First-principles data

Bi2ZnTiO6 (P312) by r²SCAN+D4 => ΔEf -1.88 eV/atom
hexagonal Cr₂TiGeC₂ (P6₃/mmc, No. 194) by DFT (r2SCAN) => mean atomic volume 11.3 Å³/atom
hexagonal Co₄LaB (P6/mmm, No. 191), double counting: fixed, kelvin: 600 by PBEsol+DMFT at 600 K with a fixed double counting => magnetic-ion contribution to the states at the poorer edge of the DMFT gap (0 if there is no gap or a wide band sets it) 0.00 %
orthorhombic CdCeCsSe₃ (Cmcm, No. 63) by r²SCAN+rVV10 => ρ_calc 5.24 g cm⁻³, energy relative to the most stable decomposition products -19 meV per atom, E_coh per atom 4.04 eV/atom; vs lab value: density = 5.233 g/cm³ (orthorhombic, 153 K, calculated from X-ray cell)
orthorhombic In₂Fe₄NaSbO₁₂ (Pmna, No. 53) by r²SCAN+U => maximum local magnetic moment 3.83 μ_B, volume magnetization μ0M 0.00 T, energy of the lowest non-ferromagnetic order relative to the ferromagnetic state -194 meV per magnetic atom
tetragonal AgPN₂ (I4̄2d, No. 122) by hybrid DFT (HSE06) => calculated direct gap Eg^dir 4.17 eV, calculated SOC-corrected band gap 3.31 eV, ρ_calc 6.30 g cm⁻³, energy relative to the most stable decomposition products 144 meV per atom
LaMnNi2 (R-3m) by DFT (r2SCAN) => net magnetization 0.97 Bohr magnetons per atom
hexagonal NiFeP(112̄1) surface (P6̄2m, No. 189) by DFT (r2SCAN) => surface formation energy 1.29 J/m^2
orthorhombic Ru₂SrSi (Cmcm, No. 63) by DFT (r2SCAN) => mean atomic volume 20.5 Å³/atom
monoclinic TaSr₂P₂ (Cm, No. 8) by DFT (r2SCAN) => mean atomic volume 25.3 Å³/atom
tetragonal ZrPbF₈ (I4̄m2, No. 119) by hybrid DFT (HSE06) => calculated direct gap Eg^dir 4.49 eV
BaSrRe2O6 (Fm-3m) by hybrid DFT (HSE06) => calculated band gap 2.49 eV